| crystal | space group | system | functional | remark | result |
|---|---|---|---|---|---|
| CsRbK2Zn2O4 | Amm2 | - | DFT (PBEsol) | - | conduction-band effective mass 0.56 m₀ |
| BaAuIn | P-6m2 | on the lattice of BaPdIn | r2SCAN meta-GGA | - | lowest Γ-point phonon frequency excluding acoustic modes (imaginary reported as negative) 55.43 cm^-1 |
| K2NaGaI4 | P2/m | - | HSE03 | - | atomic volume 40.5 Å3/atom |
| Li2AlF6 | P-3m1 | - | DFT (PBEsol) | without LO-TO splitting | top zone-centre optical mode 618 cm^-1 |
| KYS2 | R-3m | +2% biaxial strain in the (11-20) plane | HSE06 hybrid DFT | - | calculated min. direct gap 4.029 eV; energy relative to the unstrained structure 6.026 meV atom⁻¹; average in-plane stress (σxx + σyy)/2 (tensile > 0) 1.809 GPa |
| In2Ga4PAs5 | Pmm2 | -1.2% uniaxial strain along [001] | HSE06 hybrid DFT | - | calculated energy gap 1.07 eV |
| Sc3Sn | P63/mmc | - | WC | - | density of electronic states g(E) within roughly 0.2 eV on either side of the Fermi level 1.828 states/eV per atom |
| KCuCl2 | I-42d | -1.5% biaxial strain in the (001) plane | DFT (PBEsol) | - | atomic volume 23.3 Å3/atom |
| ordered YSc0.5In0.5N2 | P4/mmm | - | r2SCAN meta-GGA | - | calculated energy gap 0.23 eV |
| ceria (ceric oxide) | - | +0.75% uniaxial strain along [001] | revTPSS | - | energy relative to the unstrained structure 0.619 meV atom⁻¹; σ (uniaxial, tension positive) 2.222 GPa |
| W2RuNi | Pmm2 | +1% uniaxial strain along [001] | DFT (PBEsol) | - | ⟨vF⟩ 3.517 10⁵ m/s; energy relative to the unstrained structure 1.427 meV atom⁻¹; σ (uniaxial, tension positive) 3.385 GPa |
| Pd2PtSn | P4/mmm | - | DFT (PBEsol) | - | K0 196 GPa |
| Ga2AlP2As | Imm2 | - | PET-OMat-S (machine-learned potential) | - | ΘD (elastic) 404.9 K |
| Ti4GePN2 | P-6m2 | on the lattice of V4GePN2 | r²SCAN-L | - | density of electronic states g(E) within roughly 0.2 eV on either side of the Fermi level 0.443 states/eV per atom |
| HfTi2Te6 | P-31m | - | r²SCAN+D3(BJ) | - | ΔEf -0.87 eV atom⁻¹ |
| ordered AgNa0.5Li0.5ZnSe2 | C222 | - | r2SCAN meta-GGA | - | calculated energy gap 1.25 eV |
| YCd2SbO6 | R3 | - | HISS | without LO-TO splitting | top zone-centre optical mode 757 cm^-1 |
| wolframite-type gallium orthotantalate | - | +2.4% biaxial strain in the (001) plane, other dimensions held | HSE06 hybrid DFT | - | lowest Γ-point phonon frequency excluding acoustic modes (imaginary reported as negative) 106.4 cm^-1 |
| BaSrTiNbO6 | F-43m | - | r2SCAN meta-GGA | - | intrinsic resistivity at 300 K 16.7 μΩ·cm |
| Co4NbV3 | I4/mmm | - | DFT (PBEsol) | - | atomic volume 11.9 Å3/atom |
| ScHAt2 | P63/mmc | - | rVV10 | - | directionally averaged hole effective mass (harmonic mean) 1.045 m₀; GH 12.64 GPa; E_VRH 33.34 GPa; elastic tensor component C11 73.50 GPa; elastic tensor component C12 35.47 GPa |
| SnSi4C | Imm2 | - | DFT (PBEsol) | without LO-TO splitting | top zone-centre optical mode 546 cm^-1 |
| TaZr3Ti2N6 | P-3m1 | - | PET-OMat-S (machine-learned potential) | without LO-TO splitting | top zone-centre optical mode 538 cm^-1 |
| YNiSi2 | R-3m | - | r2SCAN meta-GGA | - | lattice constant a 3.858 Å; c-axis length 15.30 Å; mass density 5.147 g/cm^3; average distance from each atom to its closest neighbor 2.473 Å |
| AlNb2Mo2W | Cm | - | DFT (PBEsol) | - | avg. distance from Mo to its 8 NNs 2.751 Å; avg. distance from W to its 8 NNs 2.746 Å |
| Ba2AuN | R-3m | - | mTASK | - | conduction-band effective mass 0.30 m₀ |
| InGa2BAs4 | Cm | - | HSEsol+SOC | - | atomic volume 21.1 Å3/atom |
| calcium nitride chloride (Ca2NCl) | R-3m | - | DD-RSH-CAM | - | calculated min. direct gap 4.479 eV |
| BaCdAg2Zn | F222 | - | HISS | - | atomic volume 26.0 Å3/atom |
| RuCo5 | Cmmm | - | r2SCAN meta-GGA | - | atomic volume 11.5 Å3/atom |
| MnPt5 | Cmmm | -1% biaxial strain in the (010) plane | HSE06 hybrid DFT | - | density of electronic states g(E) within roughly 0.2 eV on either side of the Fermi level 0.457 states/eV per atom; degree of spin polarisation around EF 14.60 %; max. atomic spin moment ms 4.349 μ_B; energy relative to the unstrained structure 2.881 meV atom⁻¹; average in-plane stress (σxx + σyy)/2 (tensile > 0) -3.135 GPa |
| CaAl2TiO6 | R3 | - | r2SCAN meta-GGA | without LO-TO splitting | top zone-centre optical mode 768 cm^-1 |